[PBEsol+DMFT] Co-Ga compound Co₄Ga (I4/m, No. 87), -3.6% biaxial strain in the (001) plane: maximum PM-phase persistent d-shell moment = 0.545 Bohr magnetons, maximum equal-time d-shell moment = 1.514 Bohr magnetons, quasiparticle mass enhancement = 1.913